Computed values

dissociation of MoO(NH)(OH)Cl2* into MoO(OH)Cl2* and NH* on Mo/N-terminated β-Mo2N(001)
functional: r2SCAN+rVV10//rev-vdW-DF2
remark: this method puts whole depositions too far uphill
reaction energy (each species adsorbed separately): -0.67 eV

clean Ru(0001), reaction [C4H9S]* + HfCl4 → Cl* + [C4H9S]HfCl3 at a full inhibitor layer of butanethiol (bound by BuSH → C4H9S* + ½ H2; 5.7 per nm²), A = 1.57 nm² per cell
functional: r2SCAN+rVV10
remark: not checked against measurements; the separated products may be too high
reaction energy (from the separated reactants to the separated products): 1.37 eV

amorphous Ta2O5 with 4.7 OH per nm², reaction [C4H9S]* + MoO2Cl2 → Cl* + [C4H9S]MoO2Cl at a full inhibitor layer of butanethiol (bound by BuSH + OH* → C4H9S* + H2O; 3.1 per nm²), 1.27 nm² cell
functional: rev-vdW-DF2//r2SCAN+rVV10
remark: not checked against measurements; one patch of a glass that a learned potential made; the slab has a lower form
reaction energy (from the separated reactants to the adsorbed products): -1.03 eV
reaction energy (from the separated reactants to the separated products): 0.01 eV

hydroxylated monoclinic-phase ZrO2 (-111), bridging OH site density 4.5 per nm², reaction O-H* + O-Hf(C5H5)(NMe2)2* → (O)2Hf(C5H5)(NMe2)* + HNMe2 (later ligand exchange; following O-H* + HfCp(NMe2)3 → O-Hf(C5H5)(NMe2)2* + HNMe2; the grafted Hf is bonded to two O of the surface), A = 1.33 nm² per surface cell
functional: HSE06-D3(BJ)//r2SCAN+rVV10
remark: not checked against measurements
reaction energy (to the separated products): 0.41 eV
reaction energy (to the separated products, at the best site found): 0.26 eV
reaction energy (to the adsorbed products, before desorption): -0.04 eV
desorption energy of the gaseous product: 0.45 eV

SiF4* -> SiF3* + F* on IrSi(011) with Si termination, in the b < a < c setting
functional: r2SCAN+rVV10//rev-vdW-DF2
remark: not checked against measurements
reaction energy (each species adsorbed separately): -1.52 eV

dissociation of Ta(NH2)Br* into Ta(NH)Br* and H* on N-terminated ε-TaN(10-11)
functional: RPBE//rev-vdW-DF2
remark: this method puts whole depositions too far uphill
reaction energy (each species adsorbed separately): -0.99 eV

*CH3CCCCH3 → *CH3CC + *CH3C on the Al-terminated (100) facet of RuAl
functional: optB88-vdW//rev-vdW-DF2
remark: not checked against measurements
reaction energy (each species adsorbed separately): 1.19 eV

elementary step SiH2I* + * → SiH2* + I* on tetragonal WSi2(112) with Si termination
functional: RPBE//rev-vdW-DF2
remark: not checked against measurements
reaction energy (each species adsorbed separately): -0.45 eV

TiN(111), with a full layer of O in the places of the next N, and H on one O in three, reaction O-H* + MoO2Cl2 → O-MoO2Cl* + HCl at a full inhibitor layer of trimethoxy(propyl)silane (bound by Si(nPr)(OMe)3 + H* → SiC5H13O2* + CH4O; 1.8 per nm²), less one molecule per cell,, 1.62 nm² cell
functional: r2SCAN+rVV10
remark: not checked against measurements
reaction energy (from the separated reactants to the separated products): -0.28 eV

bare Mo(110), reaction HfCp2Cl2 → Hf(C5H5)2Cl* + Cl* (HfCp2Cl2 = dichlorobis(cyclopentadienyl)hafnium), 1.12 nm² cell
functional: RPBE//r2SCAN+rVV10
remark: not checked against measurements
reaction energy (from the separated reactants to the adsorbed products): 0.15 eV

OH-terminated amorphous HfO2 (6.7 OH nm⁻²), reaction O-H* + MoO2Cl2 → O-MoOCl2(OH)*, A = 1.19 nm² per cell
functional: r2SCAN+rVV10
remark: not checked against measurements; one patch of a glass that a learned potential made
reaction energy (from the separated reactants to the adsorbed products): -1.62 eV

a-Si3N4 with 4.3 NH2/nm² and 4.3 NH/nm², reaction N-H* + Hf(NMe2)4 → N-Hf(NMe2)3* + HNMe2 (Hf(NMe2)4 = tetrakis(dimethylamido)hafnium), A = 1.16 nm² per cell
functional: r2SCAN+rVV10
remark: not checked against measurements; includes a surface proton's move; its edge-sharing tetrahedra may be unusually reactive; one patch of a glass that a learned potential made; the slab has a lower form
reaction energy (from the separated reactants to the adsorbed products): -0.98 eV
reaction energy (from the separated reactants to the separated products): -0.33 eV
reaction energy (from the separated reactants to the separated products, with the surface annealed): -1.11 eV
desorption energy of the gaseous product: 0.65 eV

the reaction C2H2* → 2 CH* on Rh(111) precovered with 11.9 O per nm², 1.01 nm² cell
functional: r2SCAN+rVV10//rev-vdW-DF2
remark: not checked against measurements; the layer rearranges into a higher form than its reference, and a lower one may exist; the slab's lower magnetic state isn't used
reaction energy (each species adsorbed separately): 0.16 eV

the reaction cyclo[CH(SiCl2)CHCHCHCH]* → cyclo[CH(SiCl)CHCHCHCH]* + Cl* on Ni-terminated δ-Ni2Si(100) (axes b < a < c)
functional: optB88-vdW//rev-vdW-DF2
remark: not checked against measurements
reaction energy (each species adsorbed separately): 0.07 eV

the reaction Al(N(CH3)2)(CH3)2* → Al(CH3)2* + N(CH3)2* on Al/Sc-terminated Al3Sc(111)
functional: RPBE//rev-vdW-DF2
remark: this method puts whole depositions too far uphill
reaction energy (each species adsorbed separately): 0.11 eV

cyclo[C(CH2CH3)(SiCl)CHCHCHCH]* → cyclo[C(CH2CH3)(Si)CHCHCHCH]* + Cl* on Ru/Si-terminated CsCl-type RuSi(110)
functional: r2SCAN+rVV10//rev-vdW-DF2
remark: not checked against measurements
reaction energy (each species adsorbed separately): 0.77 eV

clean Pt(111), reaction [C2H4O]H* + MoO2Cl2 → [C2H4O]MoO2Cl* + HCl at a full inhibitor layer of ethanol (bound by EtOH → C2H5O* + ½ H2; 4.2 per nm²), less one molecule per cell,, A = 1.67 nm² per cell
functional: r2SCAN+rVV10
remark: not checked against measurements
reaction energy (from the separated reactants to the adsorbed products): -0.34 eV
reaction energy (from the separated reactants to the separated products): -0.37 eV

methylated amorphous SiO2 as a model for SiOCH, with 2.8 Si–CH3 nm⁻² and 1.4 OH nm⁻², reaction [C2H3O2]* + Ru(PhEt)(Et-chd) → [C2H3O2]Ru(PhEt)* + Et-chd (Ru(PhEt)(Et-chd) = (1-ethyl-1,4-cyclohexadiene)(ethylbenzene)ruthenium) at a full inhibitor layer of acetic acid (bound by AcOH + OH* → C2H3O2* + H2O; 0.7 per nm²), A = 1.45 nm² per cell
functional: optB88-vdW//r2SCAN+rVV10
remark: not checked against measurements; one patch of a glass that a learned potential made; the slab may have a lower form
reaction energy (from the separated reactants to the separated products): 2.54 eV

the reaction CH3CH(CH3)NH2* → CH3CH(CH3)NH* + H* on Si-terminated CoSi2(111)
functional: RPBE//rev-vdW-DF2
remark: not checked against measurements
reaction energy (each species adsorbed separately): -0.12 eV

otherwise clean Si(001)-2×1 in which the first atom's dimer partner is one P atom, reaction Cl* + H* → HCl(g) (recombinative desorption) at neighbouring atoms of two dimers in one row (Si-Cl and Si-H), A = 2.36 nm² per surface cell
functional: rev-vdW-DF2//r2SCAN+rVV10
remark: not checked against measurements
reaction energy (to the separated products): 2.74 eV

the reaction CH3OH* → CH3* + OH* on Si-terminated TaSi2(10-12)
functional: rev-vdW-DF2
remark: not checked against measurements
reaction energy (each species adsorbed separately): -1.68 eV

SiCl3* -> SiCl2* + Cl* on PtSi(011) with Si termination, in the b < a < c setting
functional: rev-vdW-DF2
remark: not checked against measurements
reaction energy (each species adsorbed separately): -0.36 eV

H-passivated Si(001)-(2×1) with nonrebonded SB step edges, reaction SiH3(g) + H* → SiH4(g) (abstraction by a radical) at a surface Si atom at a step's edge, A = 4.73 nm² per surface cell
functional: HSE06-D3(BJ)//r2SCAN+rVV10 with a ωB97M-V cluster correction
remark: not checked against measurements
reaction energy (from the separated reactants to the separated products): -0.58 eV
reaction energy (from the separated reactants to the adsorbed products, before desorption): -0.87 eV
desorption energy of the gaseous product: 0.29 eV

fluorinated anatase TiO2(101), with 5.2 terminal F and 5.2 bridging F per nm², etch step *TiF2 + HCl(g) → *TiF2-Cl + H (on 1 F) (HCl splitting its H-Cl bond), simulation cell of 1.16 nm²
functional: rev-vdW-DF2//r2SCAN+rVV10
remark: not checked against measurements; other bonds change too; the product isn't quite the equation's
reaction energy (from the separated reactants to the product): 0.06 eV

hydrogen-passivated silicon (110) surface outside the reaction site, reaction SiHCl(g) → SiHCl* (addition to dangling bonds; the Si atom bridges the two sites) at two bonded surface atoms (bare Ge and bare Ge), A = 1.25 nm² per surface cell
functional: RPBE//r2SCAN+rVV10
remark: not checked against measurements
reaction energy (from the separated reactants to the product): -1.58 eV

SiClN(C(CH3)(NCH(CH3)2))(CH(CH3)2)* decomposition to SiCl* and iPr-amd* on CoSi(100) with Co/Si termination, iPr-amd: N,N'-diisopropylacetamidinate
functional: optB88-vdW//rev-vdW-DF2
remark: not checked against measurements
reaction energy (each species adsorbed separately): -0.36 eV

the reaction Hf(NH3)Br4* → Hf(NH3)Br3* + Br* on Hf/N-terminated HfN(100)
functional: rev-vdW-DF2
remark: this method puts whole depositions too far uphill; the program warned about an electronic state
reaction energy (each species adsorbed separately): 0.61 eV

CH3C(CH)O(ads) → CH2C(CH)O(ads) + H(ads) on Si-terminated NiSi2(111)
functional: optB88-vdW//rev-vdW-DF2
remark: not checked against measurements
reaction energy (each species adsorbed separately): 0.64 eV

reaction Ti(N(CH3)2)2Cl* → Ti(N(CH3)2)2* + Cl* on Al-terminated γ-TiAl(110)
functional: rev-vdW-DF2
remark: this method puts whole depositions too far uphill
reaction energy (each species adsorbed separately): 0.46 eV

Al(C2H5)3I(ads) → Al(C2H5)3(ads) + I(ads) on Al-terminated Al3Ta(110)
functional: rev-vdW-DF2
remark: this method puts whole depositions too far uphill
reaction energy (each species adsorbed separately): -0.45 eV

loss of one Cl atom from adsorbed SiCl3CH3 to the Cu(111) surface, leaving SiCl2CH3* and Cl*
functional: r2SCAN+rVV10//rev-vdW-DF2
remark: not checked against measurements
reaction energy (each species adsorbed separately): -0.85 eV

the reaction Mo(CH3NCH2)(N(CH3)2)* → Mo(N(CH3)2)* + CH3NCH2* on Si-terminated hexagonal MoSi2(10-11)
functional: r2SCAN+rVV10//rev-vdW-DF2
remark: this method puts whole depositions too far uphill
reaction energy (each species adsorbed separately): -0.50 eV